crystal	symmetry	system	functional	only stable charge state [e]
ordered In0.25Al0.75As	P-43m, no. 215	Ga_In defect, ordered alloy	HSE06 hybrid DFT	0.00